{"compound": "Ru self-diffusion in bulk hcp Ru", "method": "RPBE", "remark": "the same calculation in r2SCAN missed its lab check", "Ru vacancy formation energy [eV]": 2.72, "self-interstitial formation energy in Ru [eV]": 8.13}